{"formula": "epsilon1-Cu3Ge", "sg": "Pmmn", "case": "dilute-limit S incorporation", "xc": "DFT (r2SCAN)", "E_sol(S_Ge) [eV]": 0.56, "ΔH_sol(S on Ge site) at saturation [eV]": 1.42, "misfit volume of substitutional sulfur on the germanium sublattice [Å^3]": 1.3, "binding energy E_bind of the S–vacancy pair (S on the Ge sublattice) [eV]": 0.30}
{"formula": "orthorhombic NiGe", "sg": "Pnma", "case": "dilute S solute", "xc": "DFT (r2SCAN)", "E_sol(S_Ge) [eV]": 0.03, "ΔH_sol(S on Ge site) at saturation [eV]": 0.76, "misfit volume of substitutional sulfur on the germanium sublattice [Å^3]": -0.3, "binding energy E_bind of the S–vacancy pair (S on the Ge sublattice) [eV]": 0.38}